Calculated properties

| formula | space group | functional | result |
|---|---|---|---|
| Y-124 (Y-124) | - | r²SCAN | maximum integrated spin magnetization within an atomic sphere 0.48 Bohr magnetons |
| Ca2CoZrO6 | P21/c | r²SCAN+U | maximum integrated spin magnetization within an atomic sphere 1.01 Bohr magnetons; average spin splitting in the highest 1 eV of occupied states 0.028 eV; splitting between spin-up and spin-down bands averaged over the bottom 1 eV of empty states 0.031 eV; altermagnetic stabilisation energy, min E_other − min E_AM 0.0 meV per magnetic atom |